First-principles data

compound; space group; case; theory; work function [eV]
Ta5N6; P63/mcm; (10-12) surface; PBEsol; 3.53
In2Sb2Se5; P-3m1; (0001) surface; r2SCAN+rVV10; 4.69